{"compound": "COOH* → CO* + OH* step on the Ni/Si-terminated NiSi(010) slab (bulk axes ordered b < a < c)", "method": "RPBE//rev-vdW-DF2", "remark": "not checked against measurements", "reaction energy with each species adsorbed separately [eV]": -0.83}
{"compound": "W(110)-(2×1)-O (0.5 ML, threefold hollow sites)", "system": "reaction Hf(NMe2)4 → Hf(NMe2)3* + NMe2* (Hf(NMe2)4 = tetrakis(dimethylamido)hafnium), 1.13 nm² cell", "method": "RPBE//r2SCAN+rVV10", "remark": "not checked against measurements", "final-state energy with products adsorbed, relative to reactants at infinite separation [eV]": 0.95}
{"compound": "decomposition of surface-bound CH3C(CH)C(CH2)CH3 to surface-bound CH3C(C)C(CH2)CH3 and hydrogen adatom on Ru(0001)", "method": "RPBE//rev-vdW-DF2", "remark": "not checked against measurements", "reaction energy with each species adsorbed separately [eV]": -0.33}
{"compound": "β-Si3N4(0001) with 6.0 × 10¹⁴ cm⁻² OH and 6.0 × 10¹⁴ cm⁻² NH", "system": "reaction RuCpEt(CO)2 → Ru(C5H5)Et(CO)* + CO (RuCpEt(CO)2 = dicarbonyl(cyclopentadienyl)(ethyl)ruthenium), 1.50 nm² cell", "method": "optB88-vdW//r2SCAN+rVV10", "remark": "not checked against measurements; the slab has a lower form", "final-state energy with products adsorbed, relative to reactants at infinite separation [eV]": 0.89, "reaction energy from the separated reactants to the separated products [eV]": 1.00, "by-product desorption energy [eV]": 0.11}
{"compound": "the reaction SiH3* → SiH2* + H* on Si-terminated NiSi2(111)", "method": "rev-vdW-DF2", "remark": "not checked against measurements", "reaction energy with each species adsorbed separately [eV]": 0.04}
{"compound": "reaction CH2CCCHCHC* + O* → CHCCCHCHC* + OH* on the Ir(211) surface", "method": "rev-vdW-DF2", "remark": "not checked against measurements", "reaction energy with each species adsorbed separately [eV]": -0.04}
{"compound": "reaction H2* → 2 H* on Mo/Si-terminated tetragonal MoSi2(110)", "method": "r2SCAN+rVV10//rev-vdW-DF2", "remark": "not checked against measurements", "reaction energy with each species adsorbed separately [eV]": 0.21}
{"compound": "a-SiO2 with a surface OH coverage of 4.1 per nm²", "system": "reaction [CHO2]* + Ru(tmm)(CO)3 → [CHO2]Ru(tmm)(CO)2* + CO (Ru(tmm)(CO)3 = tricarbonyl(trimethylenemethane)ruthenium) at a full inhibitor layer of HCOOH (bound by HCOOH + OH* → CHO2* + H2O; 4.1 per nm²), 1.45 nm² cell", "method": "rev-vdW-DF2//r2SCAN+rVV10", "remark": "not checked against measurements; one patch of a glass that a learned potential made; the slab has a lower form", "final-state energy with products adsorbed, relative to reactants at infinite separation [eV]": 1.08}
{"compound": "the reaction Ti(CH3CH(CH3)O)(CH3C(CH3)O)* → Ti(CH3CH(CH3)O)* + CH3C(CH3)O* on Si-terminated C54-TiSi2(111)", "method": "rev-vdW-DF2", "remark": "this method puts whole depositions too far uphill", "reaction energy with each species adsorbed separately [eV]": 0.13}
{"compound": "Mo(110) (clean surface)", "system": "reaction Ru(EtCp)(NC4H4) → Ru(EtCp)* + NC4H4* (Ru(EtCp)(NC4H4) = (ethylcyclopentadienyl)(pyrrolyl)ruthenium), 1.12 nm² cell", "method": "r2SCAN+rVV10", "remark": "not checked against measurements", "reaction energy with the products still adsorbed and the surface annealed, referenced to the separated reactants [eV]": -4.67}
{"compound": "reaction Zr(N(CH3)2)2* → Zr(CH3NCH2)(N(CH3)2)* + H* on Si-terminated ZrSi2(021) (axes c < a < b)", "method": "r2SCAN+rVV10//rev-vdW-DF2", "remark": "this method puts whole depositions too far uphill", "reaction energy with each species adsorbed separately [eV]": -0.32}
{"compound": "Co(cyclo[CCHCHCHCH])* → Co* + cyclo[CCHCHCHCH]* on Al/Co-terminated CoAl(110)", "method": "rev-vdW-DF2", "remark": "this method puts whole depositions too far uphill; the program warned about an electronic state", "reaction energy with each species adsorbed separately [eV]": 0.59}
{"compound": "Y2O3 with an amorphous structure", "system": "reaction Y-O + H2O → Y-OH + H-O of one molecule with one Y-O bond, at one 2.27 Å bond picked for a low product and as typical, with the attacked Y bonded to 7 O, and the leaving O to 4 Y at angles of 93°, 123° and 133° to the bond", "method": "r2SCAN on r2SCAN+rVV10 geometries", "remark": "the same calculation in r2SCAN+rVV10 missed its lab check on reaction energies; a learned potential made the glass; other bonds change too; the search is unsure in glasses with a metal; the attacked bond doesn't fully break", "Δ_rE relative to the infinitely separated molecule and glass, negative if exoergic [eV]": -1.33}
{"compound": "Rh(CH2CHCH2)* dissociation to Rh* + CH2CHCH2* over Al/Rh-terminated RhAl(110)", "method": "RPBE//rev-vdW-DF2", "remark": "this method puts whole depositions too far uphill", "reaction energy with each species adsorbed separately [eV]": 0.49}
{"compound": "Si0.5Ge0.5(100)-(2×1), with one Cl on each dimer atom", "system": "reaction PCl3 → PCl2* + Cl* (opening one of the surface's Si-Ge bonds), 1.22 nm² cell", "method": "rev-vdW-DF2//r2SCAN+rVV10", "remark": "not checked against measurements; one random arrangement of the alloy", "final-state energy with products adsorbed, relative to reactants at infinite separation [eV]": 0.65}
{"compound": "CH2NH2(ads) → CH2NH(ads) + H(ads) on CoSi(100) with mixed Co/Si termination", "method": "r2SCAN+rVV10//rev-vdW-DF2", "remark": "not checked against measurements; the slab's lower magnetic state isn't used", "reaction energy with each species adsorbed separately [eV]": -0.03}
{"compound": "decomposition of surface-bound BHCl to surface-bound BCl and hydrogen adatom on Cu(111)", "method": "r2SCAN+rVV10//rev-vdW-DF2", "remark": "not checked against measurements", "reaction energy with each species adsorbed separately [eV]": -0.09}
{"compound": "the reaction AlHI2* → AlHI* + I* on Al/Sc-terminated Al3Sc(111)", "method": "RPBE//rev-vdW-DF2", "remark": "this method puts whole depositions too far uphill", "reaction energy with each species adsorbed separately [eV]": -0.33}
{"compound": "organosilicate glass (SiCOH) with 25% of its bridges as Si-CH2-Si (Si32C16O48H32 model)", "system": "reaction Si-O + HF → Si-F + H-O of one molecule with one Si-O bond, lowest found in a search over such bonds", "method": "r2SCAN+rVV10", "remark": "this method missed its lab check on reaction energies; the glass is a bond-switching model", "Δ_rE relative to the infinitely separated molecule and glass, negative if exoergic [eV]": -0.65}
{"compound": "amorphous SiBCN network in which 8% of the atoms are hydrogen (simulation cell Si28B24N54C8H10)", "system": "reaction Si-C + H2 → Si-H + H-C of one molecule with one Si-C bond, mean over 3 typical bonds", "method": "r2SCAN on r2SCAN+rVV10 geometries", "remark": "the same calculation in r2SCAN+rVV10 missed its lab check on reaction energies; the glass is a bond-switching model; this glass's gap and easiest reactions may be those of defects; many such bonds gave no path", "Δ_rE relative to the infinitely separated molecule and glass, negative if exoergic [eV]": 1.01}
{"compound": "SiCl2* → SiCl* + Cl* on the Si-terminated Mo3Si(110) surface", "method": "r2SCAN+rVV10//rev-vdW-DF2", "remark": "not checked against measurements", "reaction energy with each species adsorbed separately [eV]": -0.02}
{"compound": "CH2CHCH(ads) → CHCHCH(ads) + H(ads) on HfN(100) with mixed Hf/N termination", "method": "r2SCAN+rVV10//rev-vdW-DF2", "remark": "not checked against measurements; the program warned about an electronic state", "reaction energy with each species adsorbed separately [eV]": -0.01}
{"compound": "Ti–ligand bond scission in Ti(N(CH3)2)Cl2* giving TiCl2* + N(CH3)2* over Al-terminated Al3Ti(110)", "method": "r2SCAN+rVV10//rev-vdW-DF2", "remark": "this method puts whole depositions too far uphill", "reaction energy with each species adsorbed separately [eV]": 0.06}
{"compound": "reaction Mo(N(CH3)2)4* → Mo(CH3NCH2)(N(CH3)2)3* + H* on Mo/N-terminated β-Mo2N(001)", "method": "RPBE//rev-vdW-DF2", "remark": "this method puts whole depositions too far uphill", "reaction energy with each species adsorbed separately [eV]": -0.24}
{"compound": "reaction Al(CH3CH(CH2)CH3)2(N(CH3)2)* → Al(CH3CH(CH2)CH3)(N(CH3)2)* + CH3CH(CH2)CH3* on Al-terminated Al3Ta(110)", "method": "optB88-vdW//rev-vdW-DF2", "remark": "this method puts whole depositions too far uphill", "reaction energy with each species adsorbed separately [eV]": -0.09}
{"compound": "AlN with an amorphous structure", "system": "reaction Al-N + H2O → Al-OH + H-N of one molecule with one Al-N bond, at one 1.83 Å bond picked as typical, with the attacked Al bonded to 4 N, and the leaving N to 4 Al at angles of 104°, 108° and 114° to the bond", "method": "rev-vdW-DF2 on r2SCAN+rVV10 geometries", "remark": "the same calculation in r2SCAN+rVV10 missed its lab check on reaction energies; a learned potential made the glass; other bonds change too; the search is unsure in glasses with a metal; the molecule falls apart with no barrier; the attacked bond doesn't fully break", "Δ_rE relative to the infinitely separated molecule and glass, negative if exoergic [eV]": 2.01}
{"compound": "the reaction cyclo[C(CH2CH3)(SiI)CHCHCHCH]* → (EtCp)* + SiI* on Si-terminated CoSi2(111)", "method": "r2SCAN+rVV10//rev-vdW-DF2", "remark": "not checked against measurements", "reaction energy with each species adsorbed separately [eV]": -0.51}
{"compound": "decomposition of surface-bound CH3N to surface-bound CH2N and hydrogen adatom on Rh(111)", "method": "optB88-vdW//rev-vdW-DF2", "remark": "not checked against measurements", "reaction energy with each species adsorbed separately [eV]": 0.25}
{"compound": "CHOH* → HCO* + H* on Ru/Si-terminated RuSi(110) with the CsCl structure", "method": "rev-vdW-DF2", "remark": "not checked against measurements", "reaction energy with each species adsorbed separately [eV]": -0.17}
{"compound": "otherwise bare GaN(10-10)", "system": "reaction In(CH3)3(g) + NH2* → NH(In(CH3)2)* + CH4(g) (exchange with a surface group; the two bonds swap partners) at a surface Ga atom, a neighbouring N bears H, 1.32 nm² cell", "method": "r2SCAN+rVV10", "remark": "not checked against measurements; other bonds change too", "reaction energy from separated reactants to separated products [eV]": -2.38, "ΔE_rxn from the separated reactants to the adsorbed products, prior to desorption [eV]": -2.49, "product desorption energy [eV]": 0.11}
{"compound": "clean (001) surface of silicon with 2×1 periodicity", "system": "reaction Te (adatom) + Si (top layer) → Te (top layer) + Si (adatom) (an adatom's exchange into the top layer), 2.36 nm² cell", "method": "r2SCAN+rVV10", "remark": "not checked against measurements", "net energy change on reaction, ΔE [eV]": 0.84}
{"compound": "clean (001) surface of silicon with 2×1 periodicity", "system": "reaction As (adatom) + Si (top layer) → As (top layer) + Si (adatom) (an adatom's exchange into the top layer), 2.36 nm² cell", "method": "rev-vdW-DF2//r2SCAN+rVV10", "remark": "not checked against measurements; a bare dimer is flat rather than buckled in some state", "net energy change on reaction, ΔE [eV]": -0.03}